First-principles data

[r²SCAN+U+rVV10] Tl3CuMn2Cl8 [P-3m1]: volume = 26.8 Å³/atom
[r2SCAN] La4Ni13C4 [Cmmm]: electrons per atom (filled shells, C 2p) = 3.4, band centre from the Fermi level (filled shells, C 2p) = -5.23 eV